First-principles data

the intermediate in the aqueous oxidation of the Ge-H bond of GeH(GeH3)(OH)-H (a cluster model of germanium) by HO2⁻, 3 further explicit waters, etchant at 1 mol/L, multistep oxidation; at this point: adduct by B3LYP-D4/C-PCM → Ge–H_LG distance (LG: leaving group) 1.539 Å
amorphous Ga-Zn oxide (Ga:Zn = 2:1), O atom (bonded to 2 Ga and 1 Zn; 3.26 Å from the defect) at interstitial H (charge -1; as a hydroxyl; nearest metals Zn at 2.4 Å, Zn at 2.5 Å, Zn at 2.6 Å, Zn at 2.8 Å and Ga at 2.8 Å) by r²SCAN (remark: such values missed their lab check; a learned potential made the glass; metals trap two of the electrons, and in HSE06 such forms are almost never as stable as charge +1; includes a lasting rearrangement of the glass) → nuclear quadrupole coupling constant C_Q of ¹⁷O 5.78 MHz, asymmetry parameter η of the electric field gradient tensor 0.32
Cl-for-Si substitution at the CSL interface of tetragonal WSi2(110) and WC-type TaN(0001) (Ta-terminated), one solute atom per 0.71 nm², matched at 4:9 surface cells, rotated by 0.2°, TaN strained by 3.1% and 2.3% by RPBE (remark: the same calculation in r2SCAN missed its lab check; an idealized interface, with no sites tried inside the TaN; the conductor would break within itself first) → ΔW_sep per solute atom (Rice-Wang), solute on the TaN fracture surface, negative for embrittlement -4.92 eV
process CHClBr2(g) + e⁻ → CClBr2(g) + H⁺(g) + 2e⁻ by CCSD(T)//ωB97X-D3(BJ) → 0 K thermochemical threshold energy 17.57 eV
amorphous In-Ga-Zn oxide (In:Ga:Zn = 10:1:1), In atom (bonded to 5 O at 2.10 to 2.19 Å), defect-free, quenched sample 3 by r²SCAN with semicore states (remark: such values missed their lab check, which had only other elements; a learned potential made the glass) → QCC C_Q for In-115 104 MHz
freestanding HfO2 membrane with (110) faces and 6 cation layers, derived from the tetragonal P42/nmc polymorph, indexed on a 3.6 × 3.6 × 5.2 Å cell, with 2 × (O replaced by NH) on each face per 26 Å² cell by r²SCAN+rVV10 (remark: not checked against measurements; it may have no barrier to the lower form; sensitive to the arrangement of H; only metastable; the k-mesh can miss a band edge) → E_ea relative to the bulk conduction-band edge (mean of both sides) 1.38 eV
hydroxylated monoclinic ZrO2(-111), with 4.5 bridging OH per nm², carrying the product of O-H* + Ru(tmm)(CO)3 → O-Ru(CO)3(tmm·H)*, H2 adsorbed, 1.33 nm² cell, gas at 10 Pa by transition-state theory on HSE06-D3(BJ)//r²SCAN+rVV10 (remark: not checked against measurements) → log10 θ_mol,eq (fractional, non-reactive) at 250 °C -8.2
amorphous InGaO_x (In/Ga = 3/1), H atom (neighbours Ga at 1.68 Å (which has 4 O), In at 1.74 Å (5 O); nearest O at 2.27 and 2.39 Å) at interstitial H (charge -1; as H on metal; nearest metals Ga at 1.7 Å, In at 1.7 Å, Ga at 2.6 Å, In at 2.9 Å and In at 3.4 Å) by HSE06 on r²SCAN geometries (remark: such values missed their lab check, which had only other elements; a learned potential made the glass; usually not the lowest form at this charge; includes a lasting rearrangement of the glass) → ²H C_Q 0.114 MHz, asymmetry parameter η of the electric field gradient tensor 0.05